First-principles data

When Fe₂Hf₃Si₄ (space group C2/m, #12) is calculated with r²SCAN, the density of states within about 0.2 eV of the Fermi level is 0.434 states/eV per atom.
We ran BEEF-vdW on IrPt₄Ni₃ (space group I4/mmm, #139) and found that its density of states within about 0.2 eV of the Fermi level is 1.616 states/eV per atom, its spin polarisation near the Fermi level is -41.39 % and its largest spin moment on one atom is 0.689 μB.
When Au₇Pb (space group Fm3̄m, #225) is calculated with WC (remark: doubtful), the density of states within about 0.2 eV of the Fermi level is 0.334 states/eV per atom, the shear modulus (Hill average) is 25.66 GPa, the Young's modulus (Hill average) is 73.09 GPa, the transverse speed of sound in a polycrystal is 1.191 km/s and the elastic Debye temperature is 153.1 K.
When TiNi₄Au (space group F4̄3m, #216) (at 2.5 GPa) is calculated with LDA, the density of states within about 0.2 eV of the Fermi level is 0.650 states/eV per atom.
When NbMo (space group R3̄m, #166) is calculated with M11-L, the density of states within about 0.2 eV of the Fermi level is 0.846 states/eV per atom and the mean Fermi velocity is 5.808 10⁵ m/s.
When MoNi₇ (space group P6̄m2, #187) is calculated with r²SCAN, the density of states within about 0.2 eV of the Fermi level is 1.091 states/eV per atom, the shear modulus (Hill average) is 88.37 GPa, the Young's modulus (Hill average) is 236.2 GPa, the elastic constant C11 is 378.9 GPa, the elastic constant C12 is 188.0 GPa and the elastic constant C13 is 153.0 GPa.
We ran HSE on Cs2YInI6 (space group P4/mmm) and found that its density of states within about 0.2 eV of the Fermi level is 0.059 states/eV per atom.
When AgNi₂VS₄ (space group P4̄2m, #111) (biaxially strained by +2% in the (001) plane) is calculated with LDA (remark: doubtful: the smearing may have much effect on the result), the density of states within about 0.2 eV of the Fermi level is 1.138 states/eV per atom and the largest spin moment on one atom is 0.000 μB.
When Ag₂AuSb₄ (space group C2/m, #12) (+1% biaxial strain in (001), no Poisson relaxation) is calculated with HSE (remark: doubtful: a control may not isolate what it is meant to, or may not be quite as described), the density of states within about 0.2 eV of the Fermi level is 0.422 states/eV per atom.
When Fe5Al3 (space group Cmmm) (+1.5% uniaxial strain along [001]) is calculated with HISS (remark: doubtful: the cells may be in different spin or electronic states, so their differences needn't come from the stated change), the density of states within about 0.2 eV of the Fermi level is 0.213 states/eV per atom, the spin polarisation near the Fermi level is 3.98 % and the largest spin moment on one atom is 2.914 μB.
When La₂Pd₄CuGa₃ (space group P4̄m2, #115) is calculated with GGA-PBEsol, the density of states within about 0.2 eV of the Fermi level is 0.693 states/eV per atom.
We ran r²SCAN+rVV10 on TiMoS2Se2 (space group P3m1) and found that its density of states within about 0.2 eV of the Fermi level is 0.251 states/eV per atom.
We ran optB88-vdW on TiMoReS6 (space group Cm) and found that its density of states within about 0.2 eV of the Fermi level is 0.189 states/eV per atom.
When Sr₂Pt₃AuSn₄ (space group P4̄m2, #115) is calculated with LDA (remark: doubtful), the density of states within about 0.2 eV of the Fermi level is 0.419 states/eV per atom.
We ran TM on Cr₃B₂ (space group P4/mbm, #127) and found that its density of states within about 0.2 eV of the Fermi level is 0.743 states/eV per atom.
We ran LDA on ZnAu₂Ga (space group P6₃/mmc, #194) (using the MgAu₂Ga cell parameters) and found that its density of states within about 0.2 eV of the Fermi level is 0.204 states/eV per atom.
When MgFePd₆ (space group P4/mmm, #123) is calculated with GGA-PBEsol, the density of states within about 0.2 eV of the Fermi level is 0.896 states/eV per atom, the spin polarisation near the Fermi level is -6.36 %, the shear modulus (Hill average) is 61.11 GPa, the Young's modulus (Hill average) is 163.9 GPa, the elastic constant C11 is 217.4 GPa and the elastic constant C12 is 148.7 GPa.
When Hg₂ZnS₃ (space group P3̄m1, #164) is calculated with rSCAN, the density of states within about 0.2 eV of the Fermi level is 0.344 states/eV per atom.
We ran GGA-PBEsol on PtLi₈ (space group I4/mmm, #139) (biaxially strained by -2.4% in the (001) plane) and found that its density of states within about 0.2 eV of the Fermi level is 0.395 states/eV per atom, its energy relative to the unstrained cell is 1.532 meV/atom and its mean in-plane stress, positive in tension is -0.460 GPa.
When HfWTi₂Si₄ (space group Pmm2, #25) (at 9 GPa) is calculated with vdW-DF3-opt2, the density of states within about 0.2 eV of the Fermi level is 0.452 states/eV per atom.
When Pt₃SSe₃Te₂ (space group Cm, #8) (biaxially strained by +2% in the (001) plane) is calculated with GGA-PBEsol, the density of states within about 0.2 eV of the Fermi level is 0.329 states/eV per atom, the energy relative to the unstrained cell is 9.316 meV/atom and the mean in-plane stress, positive in tension is 3.520 GPa.
We ran GGA-PBEsol on Ti₂Cu₇ (space group Fmmm, #69) and found that its density of states within about 0.2 eV of the Fermi level is 0.689 states/eV per atom.
When Cu3Sn (space group P63/mmc) is calculated with GGA-PBEsol (remark: doubtful), the density of states within about 0.2 eV of the Fermi level is 0.280 states/eV per atom.
When AsSb2Te4 (space group R-3m) is calculated with LDA, the density of states within about 0.2 eV of the Fermi level is 0.524 states/eV per atom.
We ran GGA-PBEsol on V₂Pt₃ (space group Immm, #71) (biaxially strained by +3% in the (100) plane) and found that its density of states within about 0.2 eV of the Fermi level is 0.838 states/eV per atom, its energy relative to the unstrained cell is 42.19 meV/atom and its mean in-plane stress, positive in tension is 15.27 GPa.
We ran LDA on HfZr4MoSi4 (space group P4/m) (on the lattice of HfTi4MoSi4) and found that its density of states within about 0.2 eV of the Fermi level is 0.359 states/eV per atom.
When V4ZnC2As (space group P-6m2) is calculated with r²SCAN, the density of states within about 0.2 eV of the Fermi level is 0.517 states/eV per atom.
We ran PBEsol+D3(BJ) on CaAuAs (space group P6̄2m, #189) (remark: doubtful) and found that its density of states within about 0.2 eV of the Fermi level is 0.075 states/eV per atom.
When Cu₃BiO₆ (space group Cmmm, #65) is calculated with WC, the density of states within about 0.2 eV of the Fermi level is 0.838 states/eV per atom.
We ran HSEsol on Ta₃Ru₃Ga₂ (space group R3m, #160) and found that its density of states within about 0.2 eV of the Fermi level is 0.407 states/eV per atom.
We ran SG4 on Pb₅Bi₂OSe (space group P4/mmm, #123) (using the Ba₅Bi₂OSe cell parameters) and found that its density of states within about 0.2 eV of the Fermi level is 0.230 states/eV per atom.
We ran r²SCAN+D3(BJ)-ATM+SOC on Ir3Se2Te4 (space group C2/m) (+1.5% uniaxial strain along [100]) and found that its density of states within about 0.2 eV of the Fermi level is 0.180 states/eV per atom.